With PET-OMat-S (machine-learned potential), we obtain for hexagonal Au2 Ni1 Sn2 in No. 187 an E_f of -0.14 eV/atom.
With GGA-PBEsol, we obtain for SnGePb in P3m1 an E_f of 0.24 eV/atom.
With r²SCAN+D3(BJ), we obtain for trigonal ordered Cd0.125Mg0.875O in No. 156 an E_f of -2.67 eV/atom.
With HSE, we obtain for Mo2CP in P63/mmc an E_f of -0.17 eV/atom.
Calculations on ZrTaNb2N4 in P3m1 with MACE-MPA-0 (machine-learned potential) yield an E_f of -1.25 eV/atom.
Calculations on cubic As1 Mg1 Pt1 in No. 216 with r²SCAN yield an E_f of -0.67 eV/atom.
With rSCAN, we obtain for cubic Al1 Au1 Ti1 in No. 216 an E_f of -0.50 eV/atom.
With r²SCAN, we obtain for tetragonal Ba2 F1 O3 Sc1 in No. 129 an E_f of -3.56 eV/atom.
Calculations on cubic Cd1 Hg1 La1 Sc1 in No. 216 with PET-OMat-S (machine-learned potential) yield an E_f of -0.33 eV/atom.
Calculations on trigonal Ca2 Lu1 S3 in No. 164 with r²SCAN yield an E_f of -2.35 eV/atom.
With PET-MAD-S 1.6 (machine-learned potential), we obtain for Cu3Ir in I4/mmm an E_f of 0.09 eV/atom.
With HSE, we obtain for MgAuAl4 in C2/m an E_f of -0.10 eV/atom.
Calculations on trigonal Ba1 La1 Pd2 Sb2 in No. 164 with WC yield an E_f of -1.04 eV/atom.
Calculations on monoclinic ordered Sn0.25Ge0.75Se in No. 8 with rVV10 yield an E_f of -0.19 eV/atom.
With rSCAN, we obtain for Ca3GaN3 in P4/mmm (remark: doubtful: it includes the strain energy of another functional's geometry) an E_f of -0.87 eV/atom.
Calculations on LaYPd2 in Fm-3m with PET-OMat-S (machine-learned potential) yield an E_f of -0.79 eV/atom.